compound  symmetry  case  functional  remark  result
ScAg3Zn2  P63/mmc, #194  (10-10) surface, 11.6 Å film  DFT-PBEsol  -  surface formation energy 1.31 J/m²
Ti4TaAl2C3  R3m  Cl substituting for C (site 3 of 3), 1 in 12  DFT-r2SCAN  -  lattice parameter a 3.089 angstrom; length of lattice vector c 48.66 angstrom; average distance from the impurity site to the 6 nearest atoms 2.290 angstrom; relative change in volume per atom 1.204 %
SrHN  Cmcm, #63  (001) surface, 10.8 Å film  mBEEF  -  ionization potential (IP) 2.94 eV
BaAl4O7  Pmn21, #31  -  WC  doubtful: it includes the strain energy of another functional's geometry  ΔE_f -3.03 eV atom⁻¹
Mn6Ge2P  P-62m, #189  indium-on-germanium substitution, 1 in 6  DFT-PBEsol  -  lattice parameter a 6.449 angstrom; length of lattice vector c 3.034 angstrom; average distance from the impurity site to the 9 nearest atoms 2.600 angstrom; relative change in volume per atom 2.070 %
Zr3Cr8Al  P3m1  neutral Zr vacancy (next to 12 Cr and 4 Zr), 36-atom cell  DFT-HSE06  -  average DOS within approximately ±0.4 eV of the Fermi level 0.749 states/eV per atom
MoRhCo2  P3m1, #156  -  DFT-r2SCAN  -  ΔE_f 0.11 eV atom⁻¹
Hf4ZrS6Se4  P3m1, #156  neutral zirconium on the hafnium site (site 2 of 4), 45-atom cell  r2SCAN+D3(BJ)  -  mean radial displacement of the defect's first coordination shell (positive outward) 0.019 angstrom; maximum host-atom displacement Δr_max 0.021 angstrom
TiTaMnIr  F-43m, #216  -  DFT-PBEsol  -  ΔE_f -0.49 eV atom⁻¹
Y3Cu4Si4  C2/m, #12  -  WC  -  average DOS within approximately ±0.4 eV of the Fermi level 0.249 states/eV per atom
Ta3Te2Se4  Cm, #8  -  HSE06+D3(BJ)  -  ΔE_f -0.76 eV atom⁻¹
Pt3Al  P4/mbm  Lu substituting for Pt (site 2 of 3), 1 in 24  DFT-HSE06  -  average DOS within approximately ±0.4 eV of the Fermi level 0.343 states/eV per atom
In4AlN2As3  Cm  -  r2SCAN+SOC  -  average DOS within approximately ±0.4 eV of the Fermi level 0.102 states/eV per atom
CaGe2P2  R-3m, #166  -  rVV10  -  average DOS within approximately ±0.4 eV of the Fermi level 0.107 states/eV per atom
Pt5Ag6  -  (100) film, about 9 Å thick ({211} on the underlying cubic axes), with Pd for the outermost Pt  DFT-PBEsol  -  average DOS within approximately ±0.2 eV of the Fermi level 0.567 states/eV per atom
Ca2Ir2GeSi  P4mm  neutral Ir-on-Ge antisite, 24-atom cell  OFR2  -  average DOS within approximately ±0.4 eV of the Fermi level 0.457 states/eV per atom